With DFT-r2SCAN, we obtain for Ca2Pt3GaSi4 in P-4m2 a product of resistivity and electron mean free path along the least favourable axis of 22.2 ×10⁻¹⁶ Ω m².
With DFT-r2SCAN, we obtain for Sc8CN3 in R-3m a Sc 3d orbital occupancy per atom of 1.7, an E_F-referenced center of mass of the occupied Sc 3d partial DOS of -2.12 eV, a C 2p orbital occupancy per atom of 3.5, an E_F-referenced center of mass of the occupied C 2p partial DOS of -2.69 eV, a N 2p orbital occupancy per atom of 4.2 and an E_F-referenced center of mass of the occupied N 2p partial DOS of -4.30 eV.